Calculated properties

Compound, Space group, System, Method, Remark, Result
Na2GeBr2Cl2, Cmmm, -, DFT-HSE06, -, mean interatomic distance between chlorine and its 4 nearest neighbouring atoms 2.811 angstrom
BiI2O2Y, P4mm, +1% biaxial strain in the (001) plane, evGW@r2SCAN, -, computed E_g^dir 3.853 eV
AgFeO2, I-42d, -, AM05, -, net magnetization 0.00 μ_B/atom
cesium beryllium phosphide (Cs4BeP2), R-3m, -, DFT-HSE06, -, computed electronic band gap 1.67 eV
La-Sc-Ni-Sn compound LaScNi2Sn2, P-3m1, at 1 GPa, DFT-HSE06, without LO-TO splitting, highest-frequency Γ mode without LO–TO splitting 237 cm⁻¹
lutetium cobalt hydride (LuCoH6), R-3m, -, GAM, -, harmonic mean of the directional hole effective masses 0.341 m₀; isotropic shear modulus μ (Hill approximation) 41.95 GPa; VRH Young's modulus 105.5 GPa; second-order elastic constant C11 161.2 GPa; second-order elastic constant C12 45.21 GPa
C6HfSi5, R3, +1.5% biaxial strain in the (0001) plane, DFT-PBEsol, without LO-TO splitting, highest-frequency Γ mode without LO–TO splitting 850 cm⁻¹
hafnium aluminum carbide (HfAlC2), P4/mmm, -1.2% uniaxial strain along [001], vdW-DF-cx, -, computed electronic band gap 0.00 eV
BaAl2S4, Cccm, -, r2SCAN+D4, -, formation energy from the elements -1.80 eV per atom
As2Ga3N, P3m1, at 1.5 GPa, MS-PBEl, -, computed electronic band gap 0.00 eV
Hf-Cu-Ga compound HfCu6Ga, P4/mmm, on the lattice of HfRh6Ga, DFT-r2SCAN, -, density of states within about 0.2 eV of the Fermi energy 0.570 states/eV per atom
Ta4GeSn3, Cmmm, -, MGGAC, -, density of states within about 0.2 eV of the Fermi energy 0.514 states/eV per atom